First-principles data

formula; system; functional; remark; result
amorphous 1:2:1 indium-gallium-zinc oxide; "O atom (bonded to 2 Ga and 1 Zn; 2.67 Å from the defect) at an O vacancy (charge +2; the missing O was bonded to 2 Ga and 1 Zn; nearest metals Ga at 2.5 Å, Zn at 2.7 Å, Ga at 2.7 Å, Ga at 2.9 Å and Ga at 3.1 Å)"; DFT-r2SCAN; "not checked against measurements; a learned potential made the glass; without the cell's charged background, about 0.2 eV higher per unit of positive charge; with the core hole its sign may differ"; "O 1s binding energy shift in the initial-state approximation, relative to the O mean in the pristine film 0.52 eV; initial-state contribution to the O 1s binding energy shift, referenced to the same atom with no defect present 0.44 eV"
amorphous In-Ga-Zn oxide (In:Ga:Zn = 4:1:1); "O atom (bonded to 3 In and 1 Zn; 2.77 Å from the defect) at an O vacancy (charge 0; the missing O was bonded to 4 In; nearest metals In at 1.8 Å, In at 2.1 Å, In at 2.2 Å, In at 2.8 Å and In at 3.5 Å)"; DFT-r2SCAN; "not checked against measurements; a learned potential made the glass; includes a lasting rearrangement of the glass; with the core hole its sign may differ"; "O 1s binding energy shift in the initial-state approximation, relative to the O mean in the pristine film 0.33 eV; initial-state contribution to the O 1s binding energy shift, referenced to the same atom with no defect present -0.05 eV"
amorphous InZnO_x (In/Zn = 5/1); "O atom (bonded to 4 In; 3.09 Å from the defect) at interstitial H (charge -1; as a hydroxyl; nearest metals In at 2.7 Å, In at 2.7 Å, In at 2.9 Å, In at 3.3 Å and In at 3.3 Å)"; DFT-r2SCAN; "not checked against measurements; a learned potential made the glass; metals trap two of the electrons, and in HSE06 such forms are almost never as stable as charge +1; includes a lasting rearrangement of the glass; without the cell's charged background, about 0.2 eV higher per unit of positive charge; with the core hole its sign may differ"; "O 1s binding energy shift in the initial-state approximation, relative to the O mean in the pristine film -0.17 eV; initial-state contribution to the O 1s binding energy shift, referenced to the same atom with no defect present 0.04 eV"
In2O3 with an amorphous structure; "O atom (neighbours In at 2.08 Å (which has 5 O), In at 2.12 Å (3 O), In at 2.15 Å (6 O); 2.79 Å from the defect) at an O vacancy (charge 0; the missing O was bonded to 3 In; nearest metals In at 1.8 Å, In at 2.0 Å, In at 2.6 Å, In at 3.5 Å and In at 3.8 Å)"; DFT-r2SCAN; "not checked against measurements; a learned potential made the glass; the structure isn't a minimum in HSE06; with the core hole its sign may differ"; "O 1s binding energy shift in the initial-state approximation, relative to the O mean in the pristine film -0.10 eV; initial-state contribution to the O 1s binding energy shift, referenced to the same atom with no defect present 0.41 eV"
amorphous 10:1:1 indium-gallium-zinc oxide; O atom (neighbours In at 2.01 Å (which has 6 O), In at 2.10 Å (6 O), In at 2.11 Å (6 O)), quenched, defect-free, sample ID 7; DFT-r2SCAN; "not checked against measurements; a learned potential made the glass"; O 1s binding energy shift in the initial-state approximation, relative to the O mean in the pristine film -0.77 eV
amorphous InGaZnO4 (cooled at 3 K/ps); "O atom (bonded to 2 In and 1 Zn; 1.54 Å from the defect) at interstitial H (charge +1; as a hydroxyl; nearest metals Ga at 2.2 Å, Zn at 2.4 Å, Zn at 2.4 Å, Zn at 2.5 Å and In at 2.7 Å)"; DFT-r2SCAN; "not checked against measurements; a learned potential made the glass; without the cell's charged background, about 0.2 eV higher per unit of positive charge; with the core hole its sign may differ"; "O 1s binding energy shift in the initial-state approximation, relative to the O mean in the pristine film -0.04 eV; initial-state contribution to the O 1s binding energy shift, referenced to the same atom with no defect present 0.37 eV"
amorphous GaZnO_x (Ga/Zn = 5/1); "O atom (bonded to 3 Ga; 3.09 Å from the defect) at an O vacancy (charge 0; the missing O was bonded to 2 Ga and 1 Zn; nearest metals Ga at 1.6 Å, Ga at 1.6 Å, Zn at 2.3 Å, Ga at 2.9 Å and Ga at 3.2 Å)"; DFT-r2SCAN; "not checked against measurements; a learned potential made the glass; with the core hole its sign may differ"; "O 1s binding energy shift in the initial-state approximation, relative to the O mean in the pristine film -0.68 eV; initial-state contribution to the O 1s binding energy shift, referenced to the same atom with no defect present -0.37 eV"
amorphous InZnO_x (In/Zn = 1/3); "O atom (bonded to 1 In and 3 Zn; 2.97 Å from the defect) at interstitial H (charge -1; as H on metal; nearest metals Zn at 1.6 Å, In at 1.9 Å, Zn at 2.4 Å, Zn at 3.1 Å and Zn at 3.4 Å)"; DFT-r2SCAN; "not checked against measurements; a learned potential made the glass; usually not the lowest form at this charge; without the cell's charged background, about 0.2 eV higher per unit of positive charge; with the core hole its sign may differ"; "O 1s binding energy shift in the initial-state approximation, relative to the O mean in the pristine film 0.45 eV; initial-state contribution to the O 1s binding energy shift, referenced to the same atom with no defect present 0.16 eV"
amorphous InGaO_x (In/Ga = 2/1); "O atom (bonded to 3 In; 3.20 Å from the defect) at interstitial H (charge -1; as H on metal; nearest metals In at 1.8 Å, In at 2.0 Å, In at 3.0 Å, In at 3.4 Å and Ga at 3.5 Å)"; DFT-r2SCAN; "not checked against measurements; a learned potential made the glass; usually not the lowest form at this charge; includes a lasting rearrangement of the glass; without the cell's charged background, about 0.2 eV higher per unit of positive charge; with the core hole its sign may differ"; "O 1s binding energy shift in the initial-state approximation, relative to the O mean in the pristine film -0.29 eV; initial-state contribution to the O 1s binding energy shift, referenced to the same atom with no defect present 0.00 eV"
amorphous 1:1:4 indium-gallium-zinc oxide; "O atom (bonded to 1 Ga and 3 Zn; 3.43 Å from the defect) at an O vacancy with one H 4.2 Å away (charge -1; as H on metal; the missing O was bonded to 4 Zn; the metals nearest to the vacant site are Zn at 1.5 Å, Zn at 1.7 Å, In at 2.1 Å, Zn at 2.7 Å and Zn at 3.3 Å)"; DFT-r2SCAN; "not checked against measurements; a learned potential made the glass; it may ionize in a larger cell; metals trap two of the electrons, and in HSE06 such forms are almost never as stable as charge +1; without the cell's charged background, about 0.2 eV higher per unit of positive charge; with the core hole its sign may differ"; "O 1s binding energy shift in the initial-state approximation, relative to the O mean in the pristine film 0.40 eV; initial-state contribution to the O 1s binding energy shift, referenced to the same atom with no defect present 0.06 eV"
amorphous InGaO_x (In/Ga = 3/1); "O atom (bonded to 3 In; 3.12 Å from the defect) at an O vacancy holding one H (charge -1; as H on metal; the missing O was bonded to 4 In; nearest metals In at 2.0 Å, In at 2.3 Å, In at 2.3 Å, In at 2.3 Å and In at 3.6 Å)"; DFT-r2SCAN; "not checked against measurements; a learned potential made the glass; it may ionize in a larger cell; metals trap two of the electrons, and in HSE06 such forms are almost never as stable as charge +1; without the cell's charged background, about 0.2 eV higher per unit of positive charge; with the core hole its sign may differ"; "O 1s binding energy shift in the initial-state approximation, relative to the O mean in the pristine film -0.18 eV; initial-state contribution to the O 1s binding energy shift, referenced to the same atom with no defect present -0.08 eV"
amorphous InZnO_x (In/Zn = 2/1); "O atom (bonded to 3 In and 1 Zn; 3.04 Å from the defect) at an O vacancy holding one H (charge +1; as H on metal; the missing O was bonded to 3 In and 1 Zn; nearest metals In at 2.3 Å, In at 2.4 Å, In at 2.4 Å, Zn at 2.7 Å and In at 2.9 Å)"; DFT-r2SCAN; "not checked against measurements; a learned potential made the glass; the structure isn't a minimum in HSE06; includes a lasting rearrangement of the glass; without the cell's charged background, about 0.2 eV higher per unit of positive charge; with the core hole its sign may differ"; "O 1s binding energy shift in the initial-state approximation, relative to the O mean in the pristine film 0.43 eV; initial-state contribution to the O 1s binding energy shift, referenced to the same atom with no defect present -0.23 eV"